DFT results

crystal; space group; system; measured; functional; remark; result
Pd₂GeSi(010) surface; Pmc2₁; thickness t = 12.6 Å; -; DFT-PBE; -; "mean distance to the nearest neighbour 2.465 Å; distance between the film's outermost nuclei 11.38 Å; shortest distance between two atoms 2.374 Å"
Nb₂CO(112̄0) surface; P6̄m2; thickness t = 7.5 Å; -; DFT (LDA); doubtful: it includes the strain energy of another functional's geometry; surface energy 3.04 J/m²
defect chalcopyrite ZnAl₂Se₄; -; -; -; DFT-PBEsol; -; formation energy -0.80 eV per atom
ScAlN₂; Cm; -; -; SevenNet-0 (machine-learned potential); -; formation energy -1.50 eV per atom
TiSiN2O; Cc; -; -; DFT-PBEsol; -; bulk modulus 108 GPa
Ag; Fm-3m; (001) surface, 10.1 Å film; Ag (Fm-3m): mean surface energy 1.14 J/m²; vdW-DF; -; surface energy 0.82 J/m²
Al₃InSe₄; P1; -; -; r²SCAN+D3(BJ); -; mean distance from Al to its 4 nearest neighbours 2.498 Å
TaW₂MoSe₈; Pmm2; neutral W monovacancy (site 2 of 2), cell size N_atoms = 24; -; PBE+D3(BJ); -; density of states within about 0.4 eV of the Fermi level 0.585 states/eV per atom
thenardite (Na₂SO₄); Fddd; (001) surface plane, thickness t = 15.6 Å; -; DFT-PBE; -; ionization energy 6.97 eV
Bi₃Sb₃Se₄Te₅; Cm; 2D slab, 2-layer slab; -; MACE-MPA-0+D3(BJ) (machine-learned potential); -; cleavage energy 0.42 J/m²
TaMoSe₄; P6̄m2; neutral O interstitial, 24 atoms per supercell, pure elements as reference; -; PBE+D3(BJ); -; formation energy -0.88 eV
InAl₃As₃Sb; Cm; -; -; DFT-PBEsol; -; electron effective mass 0.09 electron masses
LiScCoH₅; P4/nmm; Hf at the Sc position, substituted fraction x = 1/4; -; PBE0; doubtful; "net spin moment of the cell 0.500 μB; largest spin moment on one atom 0.123 μB"
Ti₃VO₈; C2/m; neutral vanadium-on-Ti antisite (site 1 of 2), cell size N_atoms = 36; -; DFT-PBEsol; -; "density of states within about 0.4 eV of the Fermi level 0.328 states/eV per atom; spin polarisation near the Fermi level 83.43 %; net spin moment of the cell 3.999 μB; largest spin moment on one atom 0.805 μB"
6H-ZnS(101̄0) surface; P6₃mc; thickness t = 10.8 Å; -; DFT-PBEsol; doubtful: it includes the strain energy of another functional's geometry; surface energy 0.89 J/m²
SnS₂; -; 2D slab; -; DFT-HSE06; -; electron affinity 4.80 eV
Al3InP4; P-43m; -; -; DFT-PBEsol; -; "hole mass (harmonic mean over directions) 0.357 m_e; shear modulus (Hill average) 41.52 GPa; Young's modulus (Hill average) 106.5 GPa; energy of mixing from AlP and InP in the F-43m structure 8.662 meV/atom; Poisson's ratio (Hill average) 0.282; Vickers hardness (empirical estimate) 6.270 GPa"
1T-PtSe₂; P3̄m1; -; PtSe2 (1T, P-3m1): band gap 0.62 eV (film, bilayer, scanning tunneling spectroscopy); optB88-vdW; -; theoretical band gap 0.00 eV
ZrHfGeSiO₈; Pmmm; -; -; AM05; doubtful: the cell and its end members may not have kept one structure; energy of mixing from ZrGe2SiO8 and ZrHf2SiO8 in the Pmmm structure 20.63 meV/atom
CdZnTe₂; P3m1; neutral Cd-on-Zn antisite, 36 atoms per supercell, pure elements as reference; -; DFT-PBEsol; doubtful; formation energy -0.02 eV
Hf₃TiC₂N₂(110) surface; P4mm; thickness t = 4.5 Å; -; vdW-DF-C09; -; density of states within about 0.2 eV of the Fermi level 0.310 states/eV per atom
L12 Fe₃Ge(111) surface; -; thickness t = 10.5 Å; -; DFT-r2SCAN; doubtful: it includes the strain energy of another functional's geometry; surface energy 1.76 J/m²
B2 RuTi; Pm-3m; (110) surface, 6.5 Å film; -; DFT-PBEsol; -; density of states within about 0.2 eV of the Fermi level 0.775 states/eV per atom
hcp Al(101̄0) surface; P6₃/mmc; thickness t = 7.4 Å; Al (α-Al, fcc, Fm-3m): work function 4.28 eV; DFT-PBEsol; -; work function 4.26 eV